Simulation summary

| formula | system | theory | Ga-N Wiberg bond order (bond to the leaving group) | intrinsic atomic orbital charge on the central Ga [e] | intrinsic atomic orbital charge on the leaving N [e] |
|---|---|---|---|---|---|
| the second transition state in the aqueous cleavage of the Ga-N bond of Ga(NH2)2(NH3)-NHGa(NH2)2(NH3) (a cluster model of GaN) by HF with H3O⁺ | 3 further explicit waters, etchant at 1 mol/L, its parts already together, a path on which the metal first binds the new group; at this point: Ga-N breaks | ωB97M-V/SMD//B3LYP-D4 | 0.11 | 1.30 | -1.00 |